At the r2SCAN level, tetragonal intermetallic TiNi5Al4 in No. 123 shows a density of 6.186 g/cm^3, a ⟨dNN⟩ of 2.488 Å, a cell parameter a of 2.866 Å, a lattice parameter c of 14.68 Å and a mean bond length between the Ti site and its 14 nearest neighbours of 2.735 Å.